MnSbS₂Cl (space group Pnma)
functional: HSE06 hybrid DFT
calculated least direct gap: 2.67 eV
calculated band gap with spin-orbit coupling: 2.45 eV

Na3OCl (space group Pm-3m), gap: HSE06
functional: the Bethe-Salpeter equation (on r²SCAN's bands)
binding energy of the lowest singlet exciton by the Bethe-Salpeter equation: 0.765 eV
height of the first bright exciton above the lowest singlet: 0.000 meV
total oscillator strength of the first bright exciton: 2.33 per nm³
best-polarised oscillator strength of the first bright exciton: 2.3 per nm³

Dy₂MgO₂Cl₄ (space group P3̄m1)
functional: rev-vdW-DF2
remark: 4f levels left out
calculated least direct gap: 4.76 eV

Ca₂N (space group P3̄m1)
functional: r2SCAN meta-GGA
net moment: 0.0 μB per atom

MnTlAs (space group P4/nmm)
functional: HSE06 hybrid DFT
calculated band gap: 0.1 eV

AgMoO₂(AsO₄) (space group P2₁/c)
functional: r²SCAN with independent particles and HSE06's gap, at long wavelengths
long-wave birefringence by independent particles: 0.196
long-wave refractive index by independent particles: 2.10

SnPH2I (space group Immm)
functional: optB86b-vdW
density: 3.79 g/cm³
energy above competing phases: 73 meV/atom

K₃NbWO₇ (space group Pnnm)
functional: r²SCAN+rVV10
net moment: 0.0 μB per atom

Cs₂PO₃ (space group C2/m)
functional: r2SCAN meta-GGA
density: 4.09 g/cm³
energy above competing phases: 55 meV/atom
cohesive energy: 4.46 eV/atom

Zr5Sb3Se (space group P63/mcm)
functional: r²SCAN with the coupling to phonons
Sommerfeld coefficient γ in r2SCAN: 23.64 mJ/(mol K²)

NaBaCuO₃ (space group P2/m)
functional: r²SCAN+rVV10
volume: 16 Å³ per atom

Ba₂Ga₃SnH₃ (space group P3m1)
functional: DFT (PBE)
energy of formation: -0.5 eV per atom

PtAu3Al8 (space group Pm-3m)
functional: r2SCAN meta-GGA
least plasma energy over polarisations: 7.45 eV
share of sunlight that a flat surface absorbs: 23 %
plasmonic quality −ε1/ε2 at 633 nm: 4.17
reflectance at 633 nm: 88 %
transmittance of daylight through a film 10 nm thick: 72 %
contrast of the reflectance between polarisations at 633 nm: 0 points

Tl₂I₃Br (space group I4mm), gap: HSE06, wavelength: 1550, thickness: 500
functional: r²SCAN+rVV10 with independent particles and HSE06's gap
electronic permittivity by independent particles: 6.44

BaPtSb2 (space group Cmcm)
functional: r²SCAN+rVV10
density: 8.59 g/cm³
energy above competing phases: -26 meV/atom
cohesive energy: 4.43 eV/atom
states at Fermi level: 0.32 per eV per atom

TiO(C₄O₄) (space group P1)
functional: r²SCAN+rVV10
density: 2.58 g/cm³
cohesive energy: 6.30 eV/atom